DFT results

Crystal & Symmetry & Theory & Enthalpy of formation [eV/atom] \\
\hline
PrPd2Al3 & P6/mmm & r²SCAN & -0.9 \\
LiLuMgN2 & P3m1, no. 156 & r²SCAN & -1.3 \\
ThPtCd & P-62m, no. 189 & r²SCAN & -0.9 \\
CsRbP2H4 & Pm & HSE & -0.3 \\
Ca2TiO4 & I4/mmm, no. 139 & HSE & -3.2 \\
MgSc2S4 & P2/m & r2SCAN+rVV10 & -2.0 \\
Cs2Zr3O7 & P-421m, no. 113 & r2SCAN+rVV10 & -3.0 \\
LuZrF7 & P21, no. 4 & r²SCAN & -4.2 \\